{"formula": "InTiSBr5", "sg": "P2_1, no. 4", "case": "(001) face", "xc": "the study of adsorption in HSE06 (starting from r2SCAN+rVV10's structures)", "energy of hydrogen adsorption with the Heyd–Scuseria–Ernzerhof (HSE06) functional [eV]": -0.62}